| Compound | Space group | Case | Theory | Remark | Result | experimental value |
|---|---|---|---|---|---|---|
| SnGe | Pmma | (0 0 1) surface plane, d_slab = 6.2 Å, hydrogen termination | DFT (PBEsol) | - | EA 4.25 eV | - |
| GePbN2O | Cm | - | PBEsol+D3(BJ) | doubtful: it relaxed to a cell whose proportions differ from the given one's by over 8% | volume per atom 15.4 Å^3/atom | - |
| HfZr2TiO8 | I-4 | point defect Sb_{Ti}, sublattice concentration 1/4 | LAK | - | cell spin magnetic moment 1 Bohr magnetons; largest atomic spin magnetic moment 0.253 Bohr magnetons | - |
| LiCu2F5 | Cmcm | (0 0 1) surface plane, slab thickness = 14.6 Å | DFT (PBEsol) | - | mean NN distance 1.899 Å; geometric slab thickness excluding atomic radii 12.84 Å; closest atom–atom distance 1.797 Å | - |
| Al5InN6 | C2/m | - | r2SCAN meta-GGA | - | ρ 5.098 g/cm³; mean NN distance 2.012 Å; length of lattice vector a 9.274 Å; length of lattice vector b 4.194 Å; c 5.883 Å; conventional-cell β 108.2 ° | - |
| W2MoSi6 | Fmmm | (0 0 1) surface plane, slab thickness = 6.8 Å | rev-vdW-DF2 | doubtful: it includes the strain energy of another functional's geometry | surface energy σ 2.60 J/m2 | - |
| RuCoAl | Cmcm | (0 0 1) surface plane, slab thickness = 6.4 Å | DFT (PBEsol) | - | vacuum work function 4.83 eV | - |
| Mg6SiSn2 | Immm | - | PET-MAD-S 1.6 (machine-learned potential) | - | volume per atom 24.1 Å^3/atom | - |
| GeSi3C3Sn | Pm | - | r2SCAN meta-GGA | - | volume per atom 14.0 Å^3/atom | - |
| In2SbI | - | point defect Se_{I} in a sheet, dopant: Se, 25% | r2SCAN meta-GGA | doubtful: the moment doesn't fit the electron count, so bands are partly filled on this k-mesh | cell spin magnetic moment 0.556 Bohr magnetons; largest atomic spin magnetic moment 0.062 Bohr magnetons | - |
| TiIn3 | Imm2 | - | DFT (PBEsol) | - | mean bond length at the In site for 12-fold coordination 3.111 Å | - |
| PdNiGeSi | P21/m | point defect V_{Ge}⁰, 32-atom supercell, referenced to the pure elements | DFT (PBE) | doubtful: it includes the strain energy of another functional's geometry | ΔE_f 1.10 eV | - |
| MgSn3O4 | Amm2 | - | HSE06@PBE | - | computed energy gap 1.46 eV | - |
| GaAl3As2SbP | Pm | - | MS2 | doubtful: it includes the strain energy of another functional's geometry | ΔE_mix vs. Pm GaAl3As2Sb2 and Pm GaAl3As2P2 11.60 meV atom⁻¹ | - |
| Au3Cd | Pm-3m | (1 1 1) surface plane, slab thickness = 7.3 Å | PW91 | - | computed energy gap 0.00 eV | - |
| Ta2TiC3 | Immm | (001) surface, 9.4 Å film | PET-OMAD-S (machine-learned potential) | - | surface energy σ 3.99 J/m2 | - |
| PbCdSnTe3 | P3m1 | (11-20) surface, 6.6 Å film | DFT (PBEsol) | doubtful: the cell's symmetry or starting geometry may have kept it from a lower structure | IP 4.63 eV | - |
| Y4InCu3 | Im-3m | - | r2SCAN meta-GGA | - | electronic DOS in a window of about ±0.4 eV centered on the Fermi energy 0.694 states/eV per atom; polycrystalline shear modulus in the Voigt-Reuss-Hill approximation 39.36 GPa; Hill-averaged Young's modulus 99.50 GPa; ΔE_mix vs. Pm-3m YCu and Pm-3m YIn 47.19 meV atom⁻¹; isotropic Poisson ratio (VRH) 0.264; longitudinal sound speed in the polycrystalline material 4.494 km/s | - |
| nickel monoaluminide | P6/mmm | - | DFT (PBE) | - | electronic DOS in a window of about ±0.2 eV centered on the Fermi energy 0.371 states/eV per atom | - |
| WRuO4 | Cmmm | - | DFT (PBEsol) | without LO-TO splitting | highest optical phonon frequency at Γ 773 cm-1 | - |
| Ba2SrTi3O9 | Pm | point defect V_{Ba}⁰, supercell of 30 atoms | DFT (PBEsol) | doubtful: the moment doesn't fit the electron count, so bands are partly filled on this k-mesh | cell spin magnetic moment 0.554 Bohr magnetons; largest atomic spin magnetic moment 0.040 Bohr magnetons | - |
| ScCoTe | F-43m | (1 1 0) surface plane, slab thickness = 10.7 Å | DFT (PBE) | - | surface energy σ 1.14 J/m2 | - |
| Janus PtSSe | P3m1 | freestanding sheet, 3-layer slab | rev-vdW-DF2 | doubtful | IP 5.72 eV | - |
| Sr2HfZrO6 | I4/m | - | DFT (PBE) | without LO-TO splitting | highest optical phonon frequency at Γ 785 cm-1 | - |
| ZrPtSi2 | Pmn21 | (1 0 0) surface plane, slab thickness = 8.1 Å | r2SCAN meta-GGA | - | electronic DOS in a window of about ±0.2 eV centered on the Fermi energy 0.349 states/eV per atom | - |
| GaTeCl | - | point defect Sn_{Ga} in a sheet, sublattice concentration 1/12 | DFT-LDA | - | IP 5.39 eV | - |
| SnSi3O8 | C2/m | - | SevenNet-l3i5 (machine-learned potential) | - | E_f -2.27 eV atom⁻¹ | - |
| L10 NiPt | P4/mmm | - | PW91 | - | net magnetic moment μ 0.54 μ_B/atom | NiPt (disordered, Fm-3m): saturation moment per atom 0.25 μB (disordered, vibrating sample magnetometer) |
| SiGe | Imm2 | (1 0 0) surface plane, d_slab = 3.9 Å, hydrogen termination | HSE06@PBE | - | computed energy gap 2.86 eV | Si0.5Ge0.5 (alloy, amorphous): optical gap 1.45 eV (film, hydrogenated a-Si,Ge:H, about 50 at.% Ge, glow discharge, Tauc plot) |
| BiSbTe3 | C2/m | - | r2SCAN+rVV10 | doubtful: it includes the strain energy of another functional's geometry | E_f -0.19 eV atom⁻¹ | - |
| PtCuSn2 | P-3m1 | (10-10) surface, 14.2 Å film | DFT (PBE) | - | electronic DOS in a window of about ±0.2 eV centered on the Fermi energy 0.408 states/eV per atom | - |
| Ga2TeS | P-6m2 | point defect Ga_{i}⁰, +1.5% biaxial strain in the (0001) plane of the ordered structure, 32-atom supercell, referenced to the pure elements | PBE+D3 | doubtful: it includes the strain energy of another functional's geometry | ΔE_f 1.24 eV | - |